Zr3Co2Rh in Cmmm, no. 65 by r2SCAN + SOC → magnetic anisotropy constant K 0.044 MJ/m³, magnetic anisotropy energy (MAE) 0.014 meV per magnetic atom, magnetic anisotropy field H_K 0.35 T, hardness parameter κ 0.75, theoretical (BH)_max 20 kJ/m³
a-Sr0.7Si0.3O1.3 on top of 4H-SiC by r2SCAN with hybrid band edges (remark: a learned potential made the glass; this method failed a lab check: barrier for electrons) → conduction band offset (Sr0.7Si0.3O1.3 minus 4H-SiC) 0.697 eV